At the LDA+U level, F6 Fe1 Ga1 Rb1 [P312] (+2.4% shear strain between [0001] and [1-100]) shows a maximum local spin moment of 3.783 μB.
According to HISS, VPt2Se5Te [P3m1] has a maximum local spin moment of 2.003 μB.